{"formula": "In4SeS3", "sg": "Pm", "case": "[001], [010] shear strain component = +2.4%", "xc": "HSE03", "remark": "doubtful: the k-points may have missed a band edge, or a crossing of bands", "theoretical bandgap energy [eV]": 1.37}